At the r2SCAN meta-GGA level, body-centered cubic lithium ((111) in-plane biaxial strain of -0.75%) shows an in-plane ρλ product of 9.574 10⁻¹⁶ Ω m², a ρλ figure of merit for c-axis transport of 9.658 10⁻¹⁶ Ω m², a ΔE vs. the undeformed cell of 0.154 meV per atom and an avg. in-plane stress (+ = tension) of -0.200 GPa. According to r2SCAN meta-GGA, hcp magnesium in P63/mmc (8 GPa) has an in-plane ρλ product of 11.01 10⁻¹⁶ Ω m² and a ρλ figure of merit for c-axis transport of 9.888 10⁻¹⁶ Ω m². According to r2SCAN meta-GGA, hcp lutetium (+2% [0001] uniaxial strain) has an in-plane ρλ product of 15.94 10⁻¹⁶ Ω m², a ρλ figure of merit for c-axis transport of 5.787 10⁻¹⁶ Ω m², a ΔE vs. the undeformed cell of 2.941 meV per atom and an axial stress under uniaxial loading (tensile positive) of 1.604 GPa. According to r2SCAN meta-GGA, AlBaSi in P-6m2 has an in-plane ρλ product of 17.98 10⁻¹⁶ Ω m² and a ρλ figure of merit for c-axis transport of 45.88 10⁻¹⁶ Ω m². According to r2SCAN meta-GGA, TiMoN in I41md has an in-plane ρλ product of 12.03 10⁻¹⁶ Ω m², a ρλ figure of merit for c-axis transport of 17.40 10⁻¹⁶ Ω m², a Poisson's ratio (Hill) of 0.306, a polycrystalline P-wave velocity of 7.118 km/s, an aggregate shear-wave velocity V_S of 3.761 km/s and a Debye temperature from elastic constants of 547.4 K. At the DFT (PBE) level, AlB2-type magnesium diboride shows an in-plane ρλ product of 8.502 10⁻¹⁶ Ω m² and a ρλ figure of merit for c-axis transport of 10.60 10⁻¹⁶ Ω m². According to r2SCAN meta-GGA, Ni2Ta in I4/mmm has an in-plane ρλ product of 12.24 10⁻¹⁶ Ω m² and a ρλ figure of merit for c-axis transport of 16.18 10⁻¹⁶ Ω m². According to DFT (PBEsol), fluorite-type AuGa2 (under uniaxial strain of +3% in the [001] direction, other dimensions fixed) has an in-plane ρλ product of 10.46 10⁻¹⁶ Ω m², a ρλ figure of merit for c-axis transport of 9.803 10⁻¹⁶ Ω m², a ΔE vs. the undeformed cell of 5.760 meV per atom and an axial stress under uniaxial loading (tensile positive) of 3.147 GPa. According to DFT (PBEsol), alpha-titanium ((0001) plane strained biaxially by +1.6%, remaining dimensions unchanged) has an in-plane ρλ product of 12.05 10⁻¹⁶ Ω m², a ρλ figure of merit for c-axis transport of 10.53 10⁻¹⁶ Ω m², a ΔE vs. the undeformed cell of 6.912 meV per atom and an avg. in-plane stress (+ = tension) of 4.084 GPa. At the AM05 level, In in I4/mmm shows an in-plane ρλ product of 6.718 10⁻¹⁶ Ω m² and a ρλ figure of merit for c-axis transport of 7.542 10⁻¹⁶ Ω m². At the r2SCAN meta-GGA level, NbRu2 in I4/mmm (in the unit cell of MoRu2) shows an in-plane ρλ product of 5.917 10⁻¹⁶ Ω m² and a ρλ figure of merit for c-axis transport of 12.94 10⁻¹⁶ Ω m². At the DFT (PBEsol) level, hcp silver in P63/mmc shows an in-plane ρλ product of 7.936 10⁻¹⁶ Ω m² and a ρλ figure of merit for c-axis transport of 8.750 10⁻¹⁶ Ω m². According to r2SCAN meta-GGA, AlB2-type YB2 in P6/mmm (at 6 GPa) has an in-plane ρλ product of 10.80 10⁻¹⁶ Ω m² and a ρλ figure of merit for c-axis transport of 14.88 10⁻¹⁶ Ω m². At the DFT (PBEsol) level, C2HfVW in R3m shows an in-plane ρλ product of 15.48 10⁻¹⁶ Ω m², a ρλ figure of merit for c-axis transport of 15.53 10⁻¹⁶ Ω m², a Poisson's ratio (Hill) of 0.245, a polycrystalline P-wave velocity of 6.119 km/s, an aggregate shear-wave velocity V_S of 3.554 km/s and a Debye temperature from elastic constants of 515.7 K. At the r2SCAN meta-GGA level, AlCu in R-3m shows an in-plane ρλ product of 7.075 10⁻¹⁶ Ω m² and a ρλ figure of merit for c-axis transport of 10.68 10⁻¹⁶ Ω m². According to DFT (PBEsol), HfN3Zr2 in I4/mmm has an in-plane ρλ product of 6.697 10⁻¹⁶ Ω m², a ρλ figure of merit for c-axis transport of 9.601 10⁻¹⁶ Ω m², a Poisson's ratio (Hill) of 0.251, a polycrystalline P-wave velocity of 7.180 km/s, an aggregate shear-wave velocity V_S of 4.143 km/s and a Debye temperature from elastic constants of 603.8 K. According to DFT (PBEsol), Pd2Ti in I4/mmm has an in-plane ρλ product of 8.890 10⁻¹⁶ Ω m² and a ρλ figure of merit for c-axis transport of 22.52 10⁻¹⁶ Ω m². According to DFT (PBEsol), tantalum trialuminide in P4/mmm has an in-plane ρλ product of 9.650 10⁻¹⁶ Ω m² and a ρλ figure of merit for c-axis transport of 17.61 10⁻¹⁶ Ω m². At the r2SCAN meta-GGA level, SiTaTi in P3m1 shows an in-plane ρλ product of 9.404 10⁻¹⁶ Ω m² and a ρλ figure of merit for c-axis transport of 79.06 10⁻¹⁶ Ω m². At the r2SCAN meta-GGA level, HfTiN2 in R3m (on the lattice of HfZrN2) shows an in-plane ρλ product of 13.42 10⁻¹⁶ Ω m² and a ρλ figure of merit for c-axis transport of 14.65 10⁻¹⁶ Ω m². According to DFT (PBEsol), Ta2B in P-3m1 (on the lattice of Ta2C) has an in-plane ρλ product of 7.710 10⁻¹⁶ Ω m² and a ρλ figure of merit for c-axis transport of 12.67 10⁻¹⁶ Ω m². According to DFT-LDA, palladium ((001) in-plane biaxial strain of +1.5%) has an in-plane ρλ product of 4.003 10⁻¹⁶ Ω m² and a ρλ figure of merit for c-axis transport of 4.130 10⁻¹⁶ Ω m². At the r2SCAN meta-GGA level, CuRuW2 in I4/mmm (in the unit cell of Ta2RuCu) shows an in-plane ρλ product of 8.623 10⁻¹⁶ Ω m² and a ρλ figure of merit for c-axis transport of 10.04 10⁻¹⁶ Ω m². According to DFT (PBEsol), RhCu in P3m1 (on the lattice of AlCu) has an in-plane ρλ product of 6.356 10⁻¹⁶ Ω m² and a ρλ figure of merit for c-axis transport of 9.560 10⁻¹⁶ Ω m².